AgW6 (Fmmm) by r2SCAN+rVV10 (remark: doubtful: it includes the strain energy of another functional's geometry) => formation energy per atom 0.21 eV/atom
Er5NiPb3 (P63/mcm) by DFT (PBE) => formation energy per atom -0.52 eV/atom